Calculated properties

Q: What does GGA-PBEsol give for Rb2LiAlH6 (space group #164)?
A: The bulk modulus B is 20 GPa.

Task: estimate the r2SCAN meta-GGA result for ScGaWO6 (space group #163).
Answer: average electron effective mass 1.22 m_0